First-principles data

| formula | symmetry | method | conduction-band density-of-states effective mass [m_e] | N_c at 300 K [cm⁻³] | E_CB2 − E_CB1 [eV] | hole mass [m_e] | density of states effective mass of holes [m_e] | hole effective density of states (Nv) at 300 K [cm⁻³] | experimental value |
|---|---|---|---|---|---|---|---|---|---|
| 6H-SiC | P63mc | r²SCAN | 1.9 | 6.5e+19 | 0.00 | 1.2 | 2.3 | 9e+19 | hole mass 1 m_e (6H, p-type, Hall measurements) |